Relaxed structures from a DFT study of H on Se's site in free-standing monolayer 1T-PtSe2

They can include metastable forms and reference structures, such as a clean host or a free molecule. Learned potentials proposed many of the starting structures, and made any amorphous part.

A slab (HPt25Se49, charge -1), relaxed in rev-vdW-DF2:
75
Lattice="18.5935 0 0 -9.2967 16.1024 0 0 0 19" pbc="T T F"
Se 3.796 4.352 8.129
Se 14.798 4.351 8.129
Se 9.297 13.852 8.127
Se 1.817 1.085 8.213
Se 5.558 1.081 8.195
Se 9.297 1.087 8.204
Se 13.035 1.081 8.195
Se 16.777 1.085 8.213
Se 0 4.289 8.163
Se 7.455 4.291 8.216
Se 11.139 4.291 8.216
Se -1.867 7.524 8.168
Se 1.867 7.524 8.168
Se 5.592 7.515 8.197
Se 9.297 7.505 8.217
Se 13.002 7.515 8.197
Se -3.732 10.736 8.193
Se 0 10.745 8.176
Se 3.732 10.736 8.192
Se 7.438 10.719 8.204
Se 11.156 10.719 8.205
Se -5.589 13.953 8.193
Se -1.865 13.965 8.184
Se 1.865 13.965 8.184
Se 5.589 13.953 8.193
Pt 3.696 0.005 9.514
Pt 7.427 0.008 9.515
Pt 11.166 0.007 9.515
Pt 14.897 0.005 9.514
Pt -1.831 3.245 9.452
Pt 1.831 3.245 9.452
Pt 5.547 3.226 9.518
Pt 13.047 3.226 9.518
Pt -3.712 6.439 9.505
Pt 0 6.446 9.478
Pt 3.712 6.439 9.505
Pt 7.434 6.435 9.54
Pt 11.159 6.435 9.54
Pt -5.577 9.659 9.531
Pt -1.859 9.666 9.502
Pt 1.859 9.666 9.502
Pt 5.577 9.659 9.531
Pt 9.297 9.655 9.534
Pt -3.723 12.888 9.513
Pt 0 12.891 9.505
Pt 3.723 12.888 9.513
Pt 7.438 12.873 9.52
Pt 11.155 12.873 9.52
Pt 0 0.001 9.55
Pt 9.297 3.214 9.554
H 0.001 1.279 10.48
Se 3.648 2.163 10.82
Se 14.946 2.162 10.82
Se -1.834 5.346 10.799
Se 1.834 5.346 10.799
Se 5.558 5.366 10.848
Se 13.036 5.366 10.849
Se -3.698 8.579 10.842
Se 0 8.594 10.822
Se 3.698 8.579 10.842
Se -1.856 11.813 10.831
Se 1.856 11.813 10.831
Se 9.297 11.809 10.846
Se -7.445 15.019 10.839
Se -3.727 15.034 10.836
Se 0 15.036 10.832
Se 3.727 15.034 10.836
Se 7.445 15.019 10.838
Se 7.412 2.142 10.857
Se 11.182 2.142 10.857
Se 9.297 5.366 10.873
Se 7.43 8.586 10.861
Se 11.163 8.586 10.861
Se -5.568 11.815 10.856
Se 5.567 11.815 10.856
